Simulation summary

According to RPBE on r2SCAN geometries, silver diffusion via vacancies in hexagonal MoP in P-6m2 (on the P sublattice, in a pair with one P vacancy) (remark: not checked against measurements; activation energies built on it missed their lab check) has an activation energy for migration within the (001) plane of 1.68 eV, an upper bound on the migration barrier for three-dimensional diffusion of 3.96 eV and a highest saddle-point energy for solute jumps, relative to the most stable solute–vacancy pair of 1.44 eV. According to HSE06-D3(BJ)//r2SCAN+rVV10, the etch step (*Si)2(*SiH)Si• + SF6(g) → (*Si)2(*SiH)SiF + SF5(g) (the dangling bond taking F from SF6) on Si(100)-(2×1), with one H on each dimer atom (1.18 nm² cell) (remark: this method missed its lab check on barriers; semilocal DFT tends to lower or remove radicals' barriers) has an E_act (adsorbed reactants → TS) of 0.59 eV, a transition-state energy minus the sum of the isolated reactant energies of 0.36 eV, a transition-state energy relative to the adsorbed products of 1.99 eV and an overall Ea (max. rise from any state to a later one, incl. desorption) of 0.59 eV.